DFT results

Crystal, Case, Theory, Remark, "Lowest removal energy found among the sites, with any ligands supplied by the surface [eV]"
"TiSi2(C54)(001), rearranged from the bare surface, at 23.0 adsorbed F per nm²", "removal of one surface atom as TiF4(g), lateral cell area of 1.57 nm²", RPBE//r2SCAN+rVV10, "not checked against measurements; a rebuilt layer, which a real surface needn't reach; an upper bound; r2SCAN+rVV10's magnetism here may be an artefact", 1.32